Zr₃RuO in Cmcm, Sᵢ
functional: r²SCAN
remark: with one O atom pushed out of its site
volume that one added S atom takes up: 22.6 Å³

HfTa2N in P4/nmm, interstitial S
functional: r²SCAN
remark: with one N atom pushed out of its site
volume that one added S atom takes up: 13.5 Å³

Ti₄TaN₄ in I4/m, Sᵢ
functional: r²SCAN
remark: with one N atom pushed out of its site
volume that one added S atom takes up: 13.2 Å³

Ti₃Ni₇ in C2/m, Sᵢ
functional: r²SCAN
volume that one added S atom takes up: 16.0 Å³
change of the cell's net moment with one S atom added: 0.00 μB

palladium metaarsenate in P3̄1m, Sᵢ
functional: r²SCAN
volume that one added S atom takes up: 34.4 Å³
change of the cell's net moment with one S atom added: 6 μB

Sc₂ZrN₃ in Immm, Sᵢ
functional: r²SCAN
remark: with one N atom pushed out of its site
volume that one added S atom takes up: 22.3 Å³

Zr₂TiN₂ in C2/m, Sᵢ
functional: r²SCAN
remark: with one N atom pushed out of its site
volume that one added S atom takes up: 13.0 Å³

Hf₃BN₂ in Immm, Sᵢ
functional: r²SCAN
remark: with one N atom pushed out of its site
volume that one added S atom takes up: 17.3 Å³

Mg₂Ag₅Sn in Pbam, Sᵢ
functional: r²SCAN
volume that one added S atom takes up: 29.6 Å³
change of the cell's net moment with one S atom added: 0.00 μB

ordered Hf₀.₇₅Zr₀.₂₅N in P6₃/mmc, Sᵢ
functional: r²SCAN
remark: with one N atom pushed out of its site
volume that one added S atom takes up: 22.6 Å³

MnP-type NiSi in Pnma, interstitial S
functional: r²SCAN
volume that one added S atom takes up: 21.3 Å³
change of the cell's net moment with one S atom added: 0.00 μB

ScHf₃N₄ in Pm3̄m, Sᵢ
functional: r²SCAN
remark: with one N atom pushed out of its site
volume that one added S atom takes up: 24.0 Å³